Simulation summary

When gaseous Rh(OMe)3 (name: trimethoxorhodium) is calculated with ωB97X-D3(BJ), the center-to-ligand Rh-O separation is 1.831 Å and the O–Rh–O valence angle is 118 deg. We ran harmonic transition-state theory on optB88-vdW//rev-vdW-DF2 on the reaction cyclo[CCCH2CH2CCCH2CH]* + O* → cyclo[CCCH2CH2CCCHCH]* + OH* on Ru(0001) (remark: the same calculation in rev-vdW-DF2 missed its lab check on barriers) and found that its common logarithm of the rate constant of the forward reaction in s⁻¹ per site, at 200 °C and unit coverages is -3.0, its common logarithm of the rate constant of the forward reaction in s⁻¹ per site, at 300 °C and unit coverages is -0.1, its common logarithm of the rate constant of the forward reaction in s⁻¹ per site, at 400 °C and unit coverages is 1.9 and its base-10 logarithm of the per-site reverse rate constant in s⁻¹ at 300 °C and unit coverages is 3.0. When H_i near the interface of Si0.5Ge0.5 pseudomorphically grown on Si(001) (4.1 Å into the Si from interface 1, bonded to 2 Si at charge +1, bonded to 1 Si at charge -1) is calculated with HSE06 hybrid DFT (remark: one site in one model; this method missed its lab check), the Hubbard U of the defect level, U_eff, with q = 0 as the middle charge state is -0.28 eV. We ran GGA-PBEsol on C at the Cu(111)/TiN(111) coincidence interface with N-terminated TiN (one solute atom per 0.66 nm², matched at 4:3 surface cells, rotated by 30°, TiN strained by -2.4% and -2.4%) (remark: not checked against measurements; an idealized interface, with no sites tried inside the TiN) and found that its E_seg at the most stable segregation site, relative to an interstitial site in bulk Cu (negative if bound) is -0.15 eV.